HSE06 on r²SCAN geometries predicts that an O atom (bonded to 1 In, 2 Ga and 1 Zn; 3.53 Å from the defect) at an O vacancy with one H 3.5 Å away (charge -1; as H on metal; the missing O was bonded to 3 In and 1 Ga; the metals nearest to the vacant site are In at 1.6 Å, In at 1.8 Å, In at 2.2 Å, Zn at 3.5 Å and Ga at 3.6 Å) in amorphous InGaZnO4 (remark: such values missed their lab check; a learned potential made the glass; metals trap two of the electrons, and in HSE06 such forms are almost never as stable as charge +1) has a ¹⁷O NMR quadrupolar coupling parameter C_Q of -2.46 MHz.
r²SCAN predicts that an O atom (bonded to 3 In; 3.09 Å from the defect) at an O vacancy (charge +2; the missing O was bonded to 3 In; nearest metals In at 2.3 Å, In at 2.4 Å, In at 2.4 Å, In at 3.2 Å and In at 3.5 Å) in amorphous indium-zinc oxide (5:1 In:Zn) (remark: such values missed their lab check; a learned potential made the glass) has a ¹⁷O NMR quadrupolar coupling parameter C_Q of 4.81 MHz and an asymmetry parameter η of the electric field gradient tensor of 0.13.
HSE06 on r²SCAN geometries predicts that an O atom (bonded to 3 In and 1 Zn; 3.09 Å from the defect) at an O vacancy holding two H (charge +2; as one H on metal and a hydroxyl; the missing O was bonded to 1 In and 2 Ga; nearest metals Ga at 1.9 Å, In at 2.1 Å, Ga at 2.5 Å, In at 3.1 Å and Ga at 3.5 Å) in amorphous In-Ga-Zn oxide (In:Ga:Zn = 2:3:1) (remark: such values missed their lab check; a learned potential made the glass; the sign means little, as η is near 1) has a ¹⁷O NMR quadrupolar coupling parameter C_Q of 1.65 MHz.
r²SCAN with semicore states predicts that an O atom (bonded to 3 In at 2.06 to 2.15 Å) in amorphous indium-zinc oxide (2:1 In:Zn) (no defects, quench #7) (remark: such values missed their lab check; a learned potential made the glass) has a ¹⁷O NMR quadrupolar coupling parameter C_Q of 3.99 MHz.
r²SCAN gives an O atom (bonded to 1 In and 2 Ga; 3.85 Å from the defect) at an O vacancy holding one H (charge +1; as H on metal; the missing O was bonded to 1 In and 2 Ga; nearest metals Ga at 1.8 Å, Ga at 2.0 Å, In at 2.6 Å, In at 3.3 Å and In at 3.3 Å) in amorphous indium-gallium oxide (2:1 In:Ga) (remark: such values missed their lab check; a learned potential made the glass) a ¹⁷O NMR quadrupolar coupling parameter C_Q of 5.68 MHz and an asymmetry parameter η of the electric field gradient tensor of 0.52.
LAK on r²SCAN geometries predicts that an O atom (bonded to 3 Ga; 3.34 Å from the defect) at an O vacancy holding one H (charge +1; as H on metal; the missing O was bonded to 1 In, 1 Ga and 1 Zn; nearest metals Ga at 1.9 Å, In at 2.2 Å, Zn at 2.2 Å, Ga at 3.4 Å and Ga at 3.6 Å) in amorphous InGaZnO_x (In/Ga/Zn molar ratio 1/4/1) (remark: such values missed their lab check; a learned potential made the glass) has a ¹⁷O NMR quadrupolar coupling parameter C_Q of 4.07 MHz.
r²SCAN predicts that an O atom (bonded to 4 In; 3.21 Å from the defect) at an O vacancy holding one H (charge +1; as H on metal; the missing O was bonded to 2 In and 1 Ga; nearest metals Ga at 2.0 Å, In at 2.3 Å, In at 2.7 Å, Zn at 3.7 Å and Ga at 3.8 Å) in amorphous InGaZnO_x (In/Ga/Zn molar ratio 10/1/1) (remark: such values missed their lab check; a learned potential made the glass) has a ¹⁷O NMR quadrupolar coupling parameter C_Q of 2.59 MHz and an asymmetry parameter η of the electric field gradient tensor of 0.82.
LAK on r²SCAN geometries gives an O atom (bonded to 2 In and 1 Ga; to 1 In, 1 Ga and 1 Zn without the defect; 2.75 Å from the defect) at an O vacancy (charge +2; the missing O was bonded to 1 In and 2 Zn; nearest metals Zn at 2.0 Å, In at 2.0 Å, Zn at 2.1 Å, Ga at 3.5 Å and In at 3.7 Å) in amorphous InGaZnO_x (In/Ga/Zn molar ratio 1/2/1) (remark: such values missed their lab check; a learned potential made the glass; includes a lasting rearrangement of the glass) a ¹⁷O NMR quadrupolar coupling parameter C_Q of 4.25 MHz.